compound & space group & functional & magnetic moment per atom [μB/atom] \\
\hline
potassium palladium sulfide KPd2S3 & R-3m, #166 & r²SCAN & 0.0 \\
ScNi2Al & Fm-3m & r²SCAN & 0.0 \\
Ir2ZnAl intermetallic & P4/mmm, #123 & r²SCAN & 0.0 \\
BaPd2Cd3 & P6/mmm & r²SCAN & 0.0 \\
RbSn2IBr4 & I4/mcm, #140 & r²SCAN+rVV10 & 0.0 \\
K2Na6Ni3Ga4 intermetallic & P-3m1, #164 & r²SCAN+rVV10 & 0.0 \\
CaCu2 intermetallic & P6/mmm, #191 & r²SCAN & 0.0 \\
C4H8O2N4 & P-1 & HSE06+D3 & 0.0 \\
CaCdH & P4/nmm & r²SCAN & 0.0 \\
lithium indium boride Li5InB4 & P2/m, #10 & r²SCAN & 0.0 \\
CaSiB5 & P4mm, #99 & r²SCAN & 0.0 \\
Cs2KSbF6 & R3m, #160 & r²SCAN+U & 0.0 \\
WOBr3 & Immm, #71 & GGA-PBEsol & 0.0 \\
TiMo3 intermetallic & Fm-3m, #225 & r²SCAN & 0.0 \\
Cd2SnSiP4 & I-4, #82 & r²SCAN+rVV10 & 0.0 \\
Ti3NbCN3 & R3m, #160 & r²SCAN & 0.0 \\